| Crystal | Method | log10(k_rev/s⁻¹) at 300 °C, per site at unit coverages |
|---|---|---|
| loss of one I atom from adsorbed MoI₂ to the Mo(110) surface, leaving MoI* and I* | harmonic transition-state theory on RPBE//rev-vdW-DF2 | 7.8 |